DFT results

| crystal | space group | system | method | remark | ¹⁷O HFC principal value Aii (lowest in magnitude) [MHz] | ¹⁷O HFC principal value Aii (second largest in magnitude) [MHz] | ¹⁷O A-tensor eigenvalue of largest magnitude [MHz] | core correction A1c to the ¹⁷O Fermi-contact hyperfine coupling [MHz] |
|---|---|---|---|---|---|---|---|---|
| alpha-alumina | - | Cl_O–Hf_Al pair, charge +1, spin 1/2, about C1 symmetry, nucleus: O with 3 Al at 1.83 to 1.95 Å and 1 Hf at 2.08 Å, 2.08 Å from the atom with the most spin | hybrid DFT (HSE06) | - | 2.19 | 3.35 | -15.3 | 3.04 |
| baddeleyite-type hafnium oxide | - | C_O–Ta_Hf pair, charge 0, spin 1/2, on the O site with 4 Hf at a mean 2.20 Å, about C1 symmetry, nucleus: O with 3 Hf at 2.13 to 2.29 Å and 1 Ta at 2.26 Å, 2.62 Å from the atom with the most spin | hybrid DFT (HSE06) | this charge is never the stable one | -10.9 | -11.2 | -25.0 | 3.46 |
| rutile TiO2 | P42/mnm | Pd on Ti's site, charge +2, spin 1, about Cs symmetry, nucleus: O with 1 Pd at 1.94 Å and 2 Ti at 2.14 to 2.18 Å, with the most spin, mean of 2 alike | hybrid DFT (HSE06) | a lower, rearranged state exists | 31.7 | 37.0 | -151 | 55.3 |
| α-quartz silica | - | As_Si–Zr_Si pair, charge 0, spin 1/2, about C1 symmetry, nucleus: O with 1 Si at 1.63 Å and 1 As at 1.75 Å, 1.75 Å from the atom with the most spin | hybrid DFT (HSE06) | this charge is never the stable one | -28.6 | -28.8 | -57.9 | 6.86 |
| HfZrO4 | Pc | Al on Zr's site next to Ti on Hf's site, polar orthorhombic phase, Hf and Zr in alternate (001) planes, charge -2, spin 1/2, about C1 symmetry, nucleus: O with 1 Ti at 2.03 Å, 1 Zr at 2.06 Å and 1 Hf at 2.11 Å, 2.03 Å from the atom with the most spin | hybrid DFT (HSE06) | - | 0.92 | 5.39 | 6.82 | -0.34 |
| MgO | Fm-3m | Ti on Mg's site next to interstitial H, charge 0, spin 1/2, about Cs symmetry, nucleus: O with 5 Mg at 2.11 to 2.12 Å and 1 Ti at 2.18 Å, 2.18 Å from the atom with the most spin | hybrid DFT (HSE06) | - | -3.23 | 3.89 | 4.14 | 0.94 |
| InGaZnO4 (IGZO) | No. 10 | Li_Zn–Li_Zn pair, Ga and Zn ordered in rows, charge -1, spin 1/2, about Cs symmetry, nucleus: O with 1 Li at 1.95 Å and 3 In at 2.12 to 2.14 Å, 2.87 Å from the atom with the most spin, mean of 2 alike | hybrid DFT (HSE06) | - | -0.38 | -0.60 | -12.6 | 3.09 |
| rutile germanium dioxide | - | Fe_Ge, charge +1, spin 3/2, about D2h symmetry, nucleus: O with 1 Fe at 1.88 Å and 2 Ge at 1.91 Å, 1.88 Å from the atom with the most spin, mean of 2 alike | hybrid DFT (HSE06) | - | -4.90 | 5.15 | -11.8 | -0.97 |